Computed values

With r²SCAN, we obtain for the magnesium zinc beryllium oxide MgZn2BeO4 (I-42m) a mass per unit volume of 4.57 g cm⁻³, an energy above the lowest-energy combination of other phases of 76 meV atom⁻¹ and a cohesive energy E_c of 4.69 eV atom⁻¹. Calculations on Heusler Co2ZnGe with r²SCAN yield a mass per unit volume of 9.22 g cm⁻³, an energy above the lowest-energy combination of other phases of 52 meV atom⁻¹, a cohesive energy E_c of 3.71 eV atom⁻¹ and a DOS at the Fermi level of 0.34 per eV per atom. With r²SCAN, we obtain for Ru2Si3 (Pbcn) a mass per unit volume of 6.93 g cm⁻³, an energy above the lowest-energy combination of other phases of -20 meV atom⁻¹ and a cohesive energy E_c of 5.94 eV atom⁻¹. When it is measured, the density is 6.96 g/cm³ (300 K). Calculations on intermetallic ErNiSn (Pnma) with r²SCAN yield a mass per unit volume of 9.70 g cm⁻³, an energy above the lowest-energy combination of other phases of -45 meV atom⁻¹ and a DOS at the Fermi level of 0.50 per eV per atom. Calculations on intermetallic Li4Ag4Cd3 (R-3m) (no spin) with r²SCAN yield a mass per unit volume of 7.04 g cm⁻³, a cohesive energy E_c of 2.09 eV atom⁻¹ and a DOS at the Fermi level of 0.302 per eV per atom. With r²SCAN, we obtain for Pt2GeO6 (Pnnm) a mass per unit volume of 9.75 g cm⁻³ and a cohesive energy E_c of 4.56 eV atom⁻¹. With r2SCAN+rVV10, we obtain for the yttrium indium selenide Y5InSe4 (I4/m) a mass per unit volume of 5.83 g cm⁻³, an energy above the lowest-energy combination of other phases of 0 meV atom⁻¹, a cohesive energy E_c of 5.29 eV atom⁻¹ and a DOS at the Fermi level of 0.32 per eV per atom. Calculations on the ruthenium tantalum oxide RuTaO4 (C2/m) with r²SCAN yield a mass per unit volume of 8.53 g cm⁻³, an energy above the lowest-energy combination of other phases of 107 meV atom⁻¹, a cohesive energy E_c of 6.41 eV atom⁻¹ and a DOS at the Fermi level of 0.14 per eV per atom.